DFT results

According to DFT-r2SCAN, Ca2SnN (space group Cmcm) has a formation energy of -0.87 eV per atom.